With r²SCAN+rVV10, we obtain for the etch step (*O)3SiF + HF(g) + MeOH(g) → (*O)2SiF2 + *OH + CH3OH(g) (HF breaking the Si-O back bond, with MeOH as the proton's relay) on amorphous SiO2 surface bearing 4.1 OH per square nanometer (Si site with initial bond lengths Si-F 1.58 Å and Si-O 1.60, 1.61, 1.63 Å, breaking the 1.63 Å bond, 1.45 nm² cell) (remark: this method missed its lab check on barriers; one patch of a glass that a learned potential made; one site of one small amorphous model; the reference surface relaxed to a lower form; the surface is metastable, as it has a lower form) an activation barrier relative to the adsorbed reactants of 0.65 eV, a transition state energy ETS referenced to the free reactants of -0.75 eV, an energy barrier for the back reaction from the adsorbed product complex of 1.35 eV and a largest forward energy span between any two states of the reaction profile, including desorption of 0.72 eV.

Calculations on Mo(CH3C(CH2)(CH3)N)((CH3)3CN)(N(CH3)2)2 adsorbed on Si-terminated Mo5Si3(110) with rev-vdW-DF2 yield a d(H_ads–Mo_surf), shortest of 2.04 angstrom, a longest C-C bond length in the adsorbate of 1.54 angstrom, a longest intra-adsorbate Mo-N bond length of 2.27 angstrom and a longest intra-adsorbate C-N bond length of 1.52 angstrom.

With r²SCAN molecular dynamics, we obtain for the recoil ejection of SiF2 from the surface of Si0.5Ge0.5(100)-2×1:H (one per dimer atom) after H→F exchange at 4.9 per nm² (single trajectory, recoil energy 5.502 eV, whole SiF2 group kicked along the outward surface normal, 2 Si–Si bonds to the surface, group's Si atom 3.01 Å below the topmost atom, 1.22 nm² cell, 0 K) a kinetic energy of the SiF2 centre-of-mass motion normal to the surface after 488.8 fs of 0.10 eV, a kinetic energy of the SiF2 centre-of-mass motion normal to the surface after 572.8 fs of 0.14 eV and a kinetic energy of the SiF2 centre-of-mass motion normal to the surface after 652.3 fs of 0.13 eV.

Calculations on perovskite-type GdScO3 (epitaxial (110) film, in-plane biaxial strain of -2%, orthorhombic Pnma, pseudocubic cell with a ≤ b) with DFT-LDA (remark: not checked against measurements) yield an a-axis length of 3.930 angstrom, a unit cell parameter b of 3.930 angstrom, a c of 3.826 angstrom, a V/Z of 59.02 Å^3, a mean bridging-anion bond angle between neighbouring octahedra of 141.1 ° and a max. cell-angle deviation from 90° of 3.0 °.